First-principles data

According to ωB97M-V//ωB97X-D3(BJ), the gas-phase dissociative ionization e⁻ + SiMe(CF3) → SiMe + CF3⁺ + 2 e⁻ (remark: not checked against measurements) has a 0 K thermochemical threshold energy of 12.17 eV.